Computed values

low-density amorphous InGaZnO4 (5.53 g/cm³), H atom (of a hydroxyl; nearest O at 0.973 and 1.96 Å; its O has Zn at 2.05 Å (which has 3 O), In at 2.14 Å (5 O)) at interstitial H (charge -1; as a hydroxyl; nearest metals Zn at 2.6 Å, In at 2.8 Å, Ga at 2.9 Å, Ga at 2.9 Å and In at 3.1 Å); HSE06 on r2SCAN geometries (remark: such values missed their lab check, which had only other elements; a learned potential made the glass; it may ionize in a larger cell; metals trap two of the electrons, and in HSE06 such forms are almost never as stable as charge +1); quadrupolar coupling C_Q(²H) 0.271 MHz; η (EFG) 0.04